Calculations on the reaction Ru(EtCp)2 → C14H17Ru* + H* (by C-H scission; Ru(EtCp)2 = bis(ethylcyclopentadienyl)ruthenium) at a full inhibitor layer of HCOOH (bound by HCOOH → CHO2* + ½ H2; 7.6 per nm²) on bare (0001) face of ruthenium (lateral cell area: 1.57 nm²) with optB88-vdW//r²SCAN+rVV10 (remark: not checked against measurements; from a constrained structure, not a true saddle) yield a transition-state energy (relative to the separated reactants) of 2.62 eV, an activation barrier (from the adsorbed state) of 3.66 eV and a shift of the transition-state energy by the inhibitor (inhibited less uninhibited surface, each at its best site) of 4.29 eV.
With rev-vdW-DF2//r²SCAN+rVV10, we obtain for the etch step (*Si)3SiBr + Br(g) → (*Si)2SiBr2 + *Si• (Br• breaking the Si-Si back bond) on Si(111) with one H on each top Si atom (lateral cell area of 1.15 nm²) (remark: r2SCAN+rVV10 missed its lab check on barriers; a barrierless path may exist; its electronic state is in doubt; semilocal DFT tends to lower or remove radicals' barriers; the etchant has already bound at the start; the saddle may be that of another motion; without the halogen atom's spin-orbit coupling) a transition-state energy (relative to the separated reactants) of -0.52 eV.